First-principles data

| Formula | System | Functional | Remark | log10 of the uptake rate on TiC(100) over that on HfO2 at 250 °C | log10 of the uptake rate on TiC(100) over that on HfO2 at 400 °C | log10 of the uptake rate on TiC(100) over that on HfO2 at 550 °C |
|---|---|---|---|---|---|---|
| bare TiC(100) vs. amorphous HfO2 (6.7 OH nm⁻²) | initial uptake of MoO2Cl2 with no inhibitor, 10 Pa precursor partial pressure | transition-state theory on r²SCAN+rVV10 (no better than guessing on published processes) | this method missed its lab check on sticking probabilities; first steps on ideal surfaces, not a film's selectivity; one patch of a glass that a learned potential made; this approach missed its lab check on selectivity; uptake on TiC(100) may be too high | 0.0 | 0.0 | 0.0 |